DFT results

We ran HSE06 hybrid DFT on the Zn6Cu2Mn(001) surface (C2/m) (11.3 Å film) (remark: not the ground state) and found that its vacuum work function is 4.23 eV.
We ran HSE06 hybrid DFT on the WV4(10-11) surface (R-3m) (10.6 Å film) and found that its vacuum work function is 3.75 eV.